Compound, Symmetry, Case, Theory, Remark, Result
Pb₄Hg₃InNa₈, P6̄m2, "(0001) biaxial strain, ε = -1.5%", r2SCAN, doubtful: it includes the strain energy of another functional's geometry, energy relative to the unstrained cell -3.926 meV/atom
Ge₅Si, Imm2, -2% strain applied along the [100] axis, Tersoff (force field), -, volume 22 Å³/atom
Au₂Ba₃, R3̄, pressurized to 2 GPa, PET-OMat-S (machine-learned potential), -, volume 36 Å³/atom
ordered InP₀.₂₅As₀.₇₅, R3m, -, GFN1-xTB (tight binding), -, lowest optical phonon at the zone centre (negative if imaginary) 10.86 cm⁻¹